DFT results

HSE06 hybrid DFT gives Al2Cu2PtAg3 in Fmmm (remark: doubtful: the cell and its end members may not have kept one structure) an energy of mixing from Pt2CuAl and Ag2CuAl in the P4/mmm structure of 21.01 meV/atom. rev-vdW-DF2 gives AlCuPtAg in Pmmm (remark: doubtful: the cell and its end members may not have kept one structure) an energy of mixing from Pt2CuAl and Ag2CuAl in the P4/mmm structure of 8.871 meV/atom.